Simulation summary

Hf2Ga5 (100) surface (P4/mbm), 4.7 Å film
functional: DFT (PBEsol)
vacuum work function: 3.91 eV

HfZr2Cu (110) surface (P4/mmm), 8.9 Å film
functional: DFT (r2SCAN)
vacuum work function: 3.88 eV

Sc3Ru2IrAl3 (10-10) surface (P-62m), 11.7 Å film
functional: N12
vacuum work function: 3.11 eV

Sc5Ag4In (110) surface (P4/mmm), 4.8 Å film
functional: hybrid DFT (HSE06)
vacuum work function: 3.69 eV

PdAu2Sn4 (C2/m), (010) surface, 10.4 Å film
functional: HSE12s
vacuum work function: 4.53 eV

Zr3RhN, (110) thin film, about 9 Å thick (on the ordered crystal's own axes), with Hf for the outermost Zr
functional: hybrid DFT (HSE06)
remark: doubtful: this k-mesh is coarse for a metal
vacuum work function: 3.44 eV

Mg2PdSn2 (001) surface (I41/amd), 19.6 Å film
functional: DFT (PBEsol)
vacuum work function: 3.98 eV

TaSn2Se6, neutral Se-on-Sn antisite in a sheet, 27-atom cell
functional: DFT (PBEsol)
vacuum work function: 5.12 eV

CaNiSi2 (Cmcm), (001) surface, 3.9 Å film
functional: hybrid DFT (HSE06)
vacuum work function: 3.72 eV

Sc6NiGa5 (010) surface (Cmmm), 13.9 Å film
functional: DFT (LDA)
remark: doubtful: the result may have an error that comes from the set-up or the analysis
vacuum work function: 4.00 eV

CaAg2Ga2 (P4/nmm), (100) surface, 4.3 Å film
functional: DFT (r2SCAN)
vacuum work function: 3.96 eV

V3C2 (0001) surface (R-3c), 6.8 Å film
functional: DFT (PBEsol)
vacuum work function: 5.25 eV